Computed values

Compound  Space group  System  Functional  Nearest-neighbour distance of Pt in the bulk, charge state 0 [Å]  Löwdin charge of Pt in the bulk, charge state 0 [e]  Relaxation volume in the bulk, charge state 0 [Å^3]
Si  Fd-3m, no. 227  Pt substituting for Si at the 90° Shockley partial, Burgers vector 1/6⟨112⟩, line along ⟨110⟩, glide plane (111), core structure: glide set, with the single-period reconstruction, one defect per 15.4 Å of line  r2SCAN  2.33  0.39  -2.2